Simulation summary

N3NbTa2 in Pmc2_1 was studied in DFT (PBE), where its density of states within about 0.4 eV of the Fermi level equals 0.124 states/eV per atom.
Within optB88-vdW, HfTaC2 in R-3m is found to have a density of states within about 0.4 eV of the Fermi level of 0.261 states/eV per atom.